Computed values

compound; symmetry; functional; computed band gap [eV]
Ba3SiAlSn2; Imm2, no. 44; vdW-DF-cx; 0.0